Computed values

| compound | space group | theory | formation energy per atom [eV/atom] | experiment |
|---|---|---|---|---|
| TeO3 | R-3c | HSE06 | -0.78 | formation enthalpy = -348 kJ/mol, or -0.902 eV/atom (298 K) |
| Li2MgGa | P4/nmm | r2SCAN | -0.26 | - |